Simulation summary

tetragonal SrTiO3(001) exposing a bare SrO surface plane, etch step *Sr + *OH + HCl(g) → *Sr-Cl + H2O(g) (HCl turning OH into H2O, with its Cl going to Sr; once the site has reacted with 1 HCl), simulation cell with a 1.21 nm² cross-section parallel to the surface by r2SCAN+rVV10 (remark: not checked against measurements; a barrierless path may exist; a higher saddle may lie on the way; the saddle covers only a later part of the step) → activation barrier (from the adsorbed state) 0.26 eV, transition-state energy (relative to the separated reactants) -0.46 eV, overall barrier (largest rise from any state to a later one, desorption included) 1.10 eV
Heusler LiAg2In, r2SCAN-relaxed structure by r2SCAN + Boltzmann transport with a constant mean free path (remark: this method missed its lab check) → ordinary weak-field Hall coefficient at 295 K (negative if electron-like) 0.642 ×10⁻¹⁰ m³/C
w-aluminum nitride, missing nitrogen atom adjacent to nitrogen-site carbon, charge +3, spin 1/2, about Cs symmetry, nucleus: Al with 3 N at 1.88 to 1.89 Å and 1 C at 1.93 Å, 1.93 Å from the atom with the most spin by hybrid DFT (HSE06) → quadrupole coupling eQVzz/h of ²⁷Al -3.77 MHz, field-gradient asymmetry η 0.12, net spin on the atom (in its Voronoi cell) 0.003 electrons, net s spin on the atom (in its PAW sphere) -0.003 electrons, net p spin on the atom (in its PAW sphere) -0.004 electrons, net d spin on the atom (in its PAW sphere) 0.004 electrons
α-quartz silica (P3221), silicon-site phosphorus adjacent to silicon-site boron, charge 0, C1 symmetry, atom: the defect's P, with 4 O as neighbours by DFT (r2SCAN) → on-site force constant (stiffest axis, with all other atoms held) 90.0 eV/Å², on-site force constant (middle axis, with all other atoms held) 52.8 eV/Å², on-site force constant (softest axis, with all other atoms held) 52.0 eV/Å²
layered hexagonal phase of AlN with a scandium cation fraction of 16.7%, constrained to stay flat, lattice-matched in plane to wurtzite (0001), biaxially strained by +2%, one SQS supercell (Al40Sc8N48) by DFT (LDA) (remark: not checked against measurements) → lattice constant a 3.226 Å, lattice constant c 4.298 Å
Ti(CH3CH(CH3)O)3(NH3) adsorbed on N/Ti-terminated TiN(100) by rev-vdW-DF2 → shortest bond from adsorbate Ti to surface N 1.94 Å, shortest bond from adsorbate Ti to surface Ti 2.88 Å, shortest bond from adsorbate O to surface Ti 2.11 Å, longest C-C bond length within the adsorbate 1.53 Å, longest Ti-O bond length within the adsorbate 1.99 Å, C-O bond length within the adsorbate 1.42 Å
the gas-phase ion-pair formation e⁻ + IrHF3 → IrF3⁺ + H⁻ + e⁻ by PBE0-D3(BJ)//ωB97X-D3(BJ) (remark: not checked against measurements; includes a large, rough spin-orbit shift; a ground state's spin is unsure) → thermochemical threshold energy at 0 K 12.60 eV
sublimation Cu4(C6H15SSi)4(s) → Cu4(C6H15SSi)4(g) (C6H15SSi has SMILES CC(C)(C)[Si](C)(C)[S-]), crystal of discrete molecules packed in P-1, 2 f.u. in the primitive cell by r2SCAN-D4//rev-vdW-DF2 (remark: the same calculation in rev-vdW-DF2 missed its lab check on differences between like compounds) → static sublimation energy (no vibrations) 180.5 kJ/mol, sublimation enthalpy at 298 K (estimated as the static energy minus 2RT) 175.6 kJ/mol, D4 dispersion part of the static sublimation energy 137.0 kJ/mol